Calculated properties

With ωB97X-D3(BJ), we obtain for gaseous InCl2Br (name: bromodichloroindium) a In-Cl distance (center to ligand) of 2.286 Å, a In-Br distance of 2.411 Å, a Br-In-Cl angle of 121 degrees and a Cl-In-Cl angle of 119 degrees.